Crystal & Space group & Case & Method & Remark & Result & experiment \\
\hline
BiRh4Sr2Sb3 & C222 & Sb-site Sn (5-fold site), site fraction 1/9 & HISS & - & density of states within about 0.4 eV of the Fermi level 0.401 states/eV per atom & - \\
YCu4Zn2 & I4/mmm & neutral Y-on-Cu antisite, 28-atom cell & HSE06 & - & density of states within about 0.4 eV of the Fermi level 0.319 states/eV per atom & - \\
Mo2TaNbAs6 & Cm & - & HLE17 & - & density of states within about 0.4 eV of the Fermi level 0.513 states/eV per atom & - \\
NbTa3Ti4C8 & C2/m & - & PBEsol & - & density of states within about 0.4 eV of the Fermi level 0.299 states/eV per atom; shear modulus (Hill average) 219.3 GPa; Young's modulus (Hill average) 529.0 GPa; Poisson's ratio (Hill average) 0.206 & - \\
Zn3AuSr4 & Pmm2 & - & SCAN+rVV10 & - & density of states within about 0.4 eV of the Fermi level 0.752 states/eV per atom & - \\
Pd3Pt5 & P4/mmm & neutral Pt vacancy (site 2 of 3), simulation box of 32 atoms & SG4 & - & density of states within about 0.4 eV of the Fermi level 1.533 states/eV per atom & - \\
Ga2Au2Sr & P4/nmm & neutral interstitial C atom, simulation box of 30 atoms & HSE06 & - & density of states within about 0.4 eV of the Fermi level 0.329 states/eV per atom & - \\
Pd2Au7CuSn6 & Pm & Ag substituting for Au (site 6 of 7), 1 in 14 & r²SCAN & - & density of states within about 0.4 eV of the Fermi level 0.334 states/eV per atom & - \\
lead dioxide (PbO2) & Pnma & - & OFR2 & doubtful: the average over energy may be far from the value at the Fermi level itself, and can even change the other way & density of states within about 0.4 eV of the Fermi level 0.585 states/eV per atom & - \\
Hg2ZnAu2Y2 & Cm & - & HSE12 & - & density of states within about 0.4 eV of the Fermi level 0.375 states/eV per atom; energy of mixing from Y2Au2Zn3 and Y2Au2Hg3 in the C2/m structure -7.843 meV/atom & - \\
manganese aluminum (MnAl) & P4/mmm & - & SOGGA & - & density of states within about 0.4 eV of the Fermi level 0.593 states/eV per atom; spin polarisation near the Fermi level -40.94 %; largest spin moment on one atom 2.266 μB & MnAl (τ, P4/mmm): ordered moment 1.94 μB (for Mn) \\
B6C & R-3m & C-site Ge, site fraction 1/8 & mBEEF & - & density of states within about 0.4 eV of the Fermi level 0.111 states/eV per atom & - \\
Ga2La & Fd-3m & Ga-site Pb, 25% Pb-doped & HSE06 & - & density of states within about 0.4 eV of the Fermi level 0.421 states/eV per atom & - \\
Zr2Hf3N5 & Cm & - & PBEsol & - & density of states within about 0.4 eV of the Fermi level 0.339 states/eV per atom & - \\
Zn2Ta & P6_3/mmc & Zn-site Ga (6-fold site), 12.5% Ga-doped & HSE12 & - & density of states within about 0.4 eV of the Fermi level 0.265 states/eV per atom & - \\
PdLaSi & P2_13 & La-site Ba, 12.5% Ba-doped & PBEsol & - & density of states within about 0.4 eV of the Fermi level 0.567 states/eV per atom & - \\